crystal  functional  remark  result
Pnma La2TiO5 (001) with a Fm-3m PbSe (110) overlayer  r2SCAN+rVV10 with HSE06 band edges  this method missed its lab check  band offset CBM(PbSe) − CBM(La2TiO5) -2.37 eV
Cmcm TlI (001) with a Fddd Sc2Se3 (001) overlayer  r2SCAN+rVV10 with HSE06 band edges  -  band offset CBM(Sc2Se3) − CBM(TlI) -0.19 eV